| crystal | space group | theory | remark | ω_max(Γ) [cm⁻¹] |
|---|---|---|---|---|
| rhombohedral ordered Cs₀.₅Rb₀.₅H | R3̄m | PBE+D3 | without LO-TO splitting | 711 |
| cubic CrF₄In | P4̄3m | MACE-MPA-0 (machine-learned potential) | without LO-TO splitting | 510 |
| tetragonal Al₂CFe₆ | P4/mmm | MACE-MPA-0 (machine-learned potential) | without LO-TO splitting | 599 |
| HfZr2SiO8 | Cmm2 | PBE | without LO-TO splitting | 790 |